Computed values

Within r2SCAN+U shifted to the HSE06 gap, NiMn2SnO6 [P1] is found to have a refractive index at 589 nm in a direction 35° from the b axis of 2.36, a refractive index at 589 nm at 45° to the c axis of 2.57 and a refractive index n at 17° from [100] (λ = 589 nm) of 2.97.
Within r2SCAN+U shifted to the HSE06 gap, NaSrCrO4 [P21/m] is found to have a refractive index along the b axis at 589 nm of 1.81, a refractive index n at 16° from [100] (λ = 589 nm) of 1.89 and a refractive index at 589 nm at 36° to the c axis of 1.97.
KNaSb2O4 [C2] was studied in r2SCAN shifted to the HSE06 gap, where its refractive index along the b axis at 589 nm equals 1.89, its refractive index n at 23° from [100] (λ = 589 nm) equals 1.99 and its refractive index at 589 nm at 14° to the c axis equals 2.06.
Within r2SCAN+rVV10 shifted to the HSE06 gap, Cs3NdPm2Te6 [C2/m] is found to have a refractive index along c* at a wavelength of 589 nm of 2.64, an a-axis refractive index at 589 nm of 2.89 and a refractive index along the b axis at 589 nm of 2.89.